compound	system	functional	remark	result
MoOCl3* + Zn* → MoOCl2* + ZnCl* on Mo(110) (14.3 Zn/nm² precoverage)	1.12 nm² cell	rev-vdW-DF2	-	stretched Mo-Cl bond length in the TS geometry (bond breaking) 3.24 Å; forming Cl-Zn bond distance at the TS 2.68 Å; ν‡ (magnitude of the imaginary frequency, fixed slab) 91 1/cm; q_Bader(ads) at the TS -0.88 e; zero-point energy contribution to the forward activation barrier -0.01 eV
dissociation of adsorbed MoOCl4 into MoOCl3* and Cl* on Si-terminated MoSi2(112) (tetragonal phase) bearing 3.2 N(CH3)2 per nm²	1.24 nm² cell	rev-vdW-DF2	the barrier may be too high, as the path starts above the reactants' lowest state; the surface itself rearranges	stretched Mo-Cl bond length in the TS geometry (bond breaking) 2.88 Å; ν‡ (magnitude of the imaginary frequency, fixed slab) 74 1/cm; q_Bader(ads) at the TS -2.74 e; zero-point energy contribution to the forward activation barrier 0.00 eV